Computed values

Q: What does DFT-PBEsol give for Ti4TaV3Mn2 in Amm2?
A: The density of states within about 0.4 eV of the Fermi energy is 1.500 states/eV per atom and the highest zone-center phonon frequency of the computed cell is 303.2 1/cm.

Q: What does DFT-PBEsol give for YCuTe₂O₈ in P1̄ (lattice fixed to that of YCuW₂O₈)?
A: The density of states within about 0.4 eV of the Fermi energy is 0.217 states/eV per atom.